DFT results

NaBi₆O₂₀As₄ in P1̄ / DFT-r2SCAN / (ρλ)_max (worst transport axis) 224 ×10⁻¹⁶ Ω m² / spin polarization of the current -92 %